Simulation summary

With r2SCAN ΔSCF, we obtain for a Ga atom (with a share of the trapped electrons; neighbours O at 1.85, 1.86 and 1.90 Å; nearest metal Ga at 2.34 Å; 5.69 Å from the defect) at interstitial H (charge -1; as a hydroxyl; nearest metals Ga at 2.5 Å, In at 2.7 Å, In at 3.0 Å, In at 3.0 Å and In at 3.3 Å) in a-InGaZnO (In:Ga:Zn = 3:1:1) (remark: not checked against measurements; a learned potential made the glass; it may ionize in a larger cell; metals trap two of the electrons, and in HSE06 such forms are almost never as stable as charge +1; includes a lasting rearrangement of the glass; without the cell's charged background, about 0.2 eV higher per unit of positive charge) a Ga 2p XPS binding energy shift vs. the mean over Ga atoms in the defect-free film of -0.72 eV.

With PBEsol ΔSCF on r2SCAN+rVV10 geometries, we obtain for a C atom (in C5HF6O2; bonded to O and 2 C; one of 2 alike) of reacted hexafluoroacetylacetone (enol) (split into C5HF6O2 (on Ti) and H (on O)) on TiO2(101) (anatase, clean surface) (surface coverage 0.86 nm⁻²) (remark: not checked against measurements; other products may be lower; less sure, as electrons probably drifted into a level that the hole pulls down) a change in carbon 1s binding energy from that of carbon bonded to O and 2 C in gaseous hexafluoroacetylacetone at heavy-atom distances of 1.31, 1.36 and 1.52 Å of -1.49 eV.

With RPBE//rev-vdW-DF2, we obtain for the loss of one CH3C(CH2)C(CH2)CH2 ligand from Ru(CH3C(CH2)C(CH2)CH2)(CO)3* to form Ru(CO)3* and CH3C(CH2)C(CH2)CH2* on aluminum-terminated RuAl(100) (remark: the top lies below the separated reactants or products) an activation energy from the adsorbed reactant of -0.02 eV.

With optB86b-vdW, we obtain for a bilayer of H-WSTe (Te-W-S from the bottom) on MoSe2 midway between AbA BaB and AbA CbC stacking (stacking listed bottom to top, anions in uppercase, layers strained to a common in-plane lattice constant) (remark: not checked against measurements; sensitive to the choice of valence shells) an energy measured from that of the AbA BaB registry of 34.08 meV per unit cell and a perpendicular distance between facing atomic planes of neighbouring layers of 3.512 Å.

With RPBE//r2SCAN+rVV10, we obtain for the reaction Zn* + F* + SiH4(g) → ZnH* + SiH3F(g) at a top Zn atom (originally bonded to 5 F) on ZnF2(110) surface (1.65 nm² surface cell) (remark: not checked against measurements; a state may be metastable) a ΔE_rxn for the ligand-uptake step of -0.02 eV.

With r2SCAN ΔSCF on r2SCAN+rVV10 geometries, we obtain for a C atom (bonded to 3 H and C; 2.8 Å above the adsorbate-free surface's top heavy atom) of intact adsorbed SiMe3(NEt2) on dried amorphous SiO2 substrate with exposed, strained silicon sites and 1.4 × 10¹⁴ free OH groups per cm² (surface coverage 0.69 nm⁻²) (remark: not checked against measurements; one small patch, and a learned potential made the glass; the surface is metastable, as it has a lower form) a core-level C 1s binding-energy shift (relative to C bonded to 3 H and C in gaseous SiMe3(NEt2)) of 1.17 eV, an initial-state part of the C 1s shift (relative to C bonded to 3 H and C in gaseous SiMe3(NEt2)) of 1.78 eV and a final-state (screening) part of the C 1s shift (relative to C bonded to 3 H and C in gaseous SiMe3(NEt2)) of -0.61 eV.

With r2SCAN+rVV10, we obtain for the reaction O-Hf(NMe2)3* + H2O → O-Hf(NMe2)2(OH)* + HNMe2 (co-reactant's ligand exchange; following O-H* + Hf(NMe2)4 → O-Hf(NMe2)3* + HNMe2; the grafted Hf is bonded to one O and one OH of the surface) on amorphous InGaZnO4 with 6.9 OH groups per square nanometer (1.16 nm² surface cell) (remark: one patch of a glass that a learned potential made; other bonds change too; the saddle covers only a later part of the step) a transition-state interatomic distance of the Hf–O bond made in the reaction of 2.18 Å, a transition-state interatomic distance of the H–O bond made in the reaction of 1.45 Å, a transition-state interatomic distance of the H–N bond made in the reaction of 1.02 Å, a transition-state interatomic distance of the O–H bond broken in the reaction, smaller of two values of 1.06 Å, a TS bond length of the longer of the two O–H bonds that are cleaved of 1.94 Å and a TS bond length of the Hf–N bond that is cleaved of 2.41 Å.

With transition-state theory on r2SCAN+rVV10, we obtain for the reaction RuCpEt(CO)2 → Ru(C5H5)Et(CO)* + CO (RuCpEt(CO)2 = dicarbonyl(cyclopentadienyl)(ethyl)ruthenium) at a full inhibitor layer of acetylacetone (enol) (bound by Hacac + NH2* → C5H7O2* + NH3; 3.4 per nm²) on a-Si3N4 with 4.3 NH2/nm² and 4.3 NH/nm² (in-plane cell area 1.16 nm², pressure of the gas 10 Pa) (remark: not checked against measurements; a structure isn't fully relaxed; from a constrained structure, not a true saddle; its edge-sharing tetrahedra may be unusually reactive; one patch of a glass that a learned potential made; the final products' energy is unknown; the slab has a lower form; with estimated vibrations) a log10 of the net rate per site in s⁻¹ at 150 °C, for this reaction in the absence of competing ones of -83.3, a log10 of the net rate per site in s⁻¹ at 250 °C, for this reaction in the absence of competing ones of -67.5 and a log10 of the net rate per site in s⁻¹ at 350 °C, for this reaction in the absence of competing ones of -56.7.

With PW6B95-D3(BJ)//ωB97X-D3(BJ) (ωB97X-V for some structures), we obtain for the gas-phase addition WOF4 + CH3OH → W(CH3O)(OH)F4 (remark: not checked against measurements) a Δ‡H at 298 K (singlet PES, referenced to separated reactants) of 44.2 kJ/mol.

With HSE06 on r2SCAN+rVV10 geometries, we obtain for polar orthorhombic (Pca21) Hf0.5Zr0.5O2 with Ti on 6.25% of the cation sites ((001) film at +1% biaxial strain, one quasi-random Hf15Zr15Ti2O64 cell, lowest unconstrained path found for polarization reversal in 32 formula units) a calculated bandgap (at the transition state) of 4.71 eV.

Calculations on the band of the rock of CH3 bonded to Si (mixed with the antisymmetric Si-C stretch of CH3 bonded to Si; the 3rd highest in wavenumber of 3 such; 2 modes per cell) at the reacting site after the step N-H* + SiMe3(NMe2) → N-SiMe3* + HNMe2 on AlN(10-10), with one NH2 on each top Al and one H on each top N (0.9 nm² cell) with GGA-PBEsol (remark: not checked against measurements; the product may have lower forms) yield an IR band intensity per simulation cell (electric field along the surface normal) of 0.3 km/mol.

With transition-state theory on r2SCAN+rVV10 (no better than guessing on published processes), we obtain for the initial uptake of tricarbonyl(1,3-cyclohexadiene)ruthenium after the inhibitor (dimethylamino)trimethylsilane (100 Pa; a full layer wherever it stays) on Ru(0001) (clean) vs. a-SiO2 (4.1 OH nm⁻²) (10 Pa precursor partial pressure) (remark: this method missed its lab check on sticking probabilities; first steps on ideal surfaces, not a film's selectivity; one patch of a glass that a learned potential made; the limits are for a further step that takes 1 s or no time; the slab has a lower form; this approach missed its lab check on selectivity; uptake on Ru(0001) is rough; uptake on SiO2 is rough) a lower limit of log10 of the uptake-rate ratio Ru(0001)/SiO2 at 150 °C of 23.7, a lower limit of log10 of the uptake-rate ratio Ru(0001)/SiO2 at 250 °C of 18.9, an orders of magnitude by which uptake on Ru(0001) is faster than on SiO2 at 150 °C, upper limit of 53.6 and an orders of magnitude by which uptake on Ru(0001) is faster than on SiO2 at 250 °C, upper limit of 43.3.